First-principles data

r2SCAN meta-GGA gives the 119Sn Mössbauer spectrum of NbV3Sn2C2 in P3m1 a site-averaged isomer shift δIS (CaSnO3 or SnO2 reference) of 2.01 mm/s.

r2SCAN+rVV10 gives the 119Sn Mössbauer spectrum of GaSn5Te6 in C2/m a site-averaged isomer shift δIS (CaSnO3 or SnO2 reference) of 3.34 mm/s.